Simulation summary

We ran DFT (r2SCAN) on the (100) Zn4Se3S surface (P-43m, cubic) (terminated by half a layer of Zn, with 2 Se beneath, from the bulk band edges) and found that its ionization potential is 5.6 eV.

We ran r²SCAN+rVV10 on Ti8BaS16 (P-3m1, trigonal) and found that its computed layer band gap is 0.00 eV.

When the (100) K2NiZr2F12·6H2O surface (P2_1/c, monoclinic) (F-terminated, with H beneath, from the bulk band edges) is calculated with r²SCAN+U, the electron affinity is 1.9 eV.

We ran r²SCAN+rVV10 on the (110) InRbS2 surface (C2/c, monoclinic) (In-terminated, with 2 S and S beneath) and found that its filled surface states above valence top is 0.61 eV and its tensile surface stress averaged over directions is -0.1 N/m.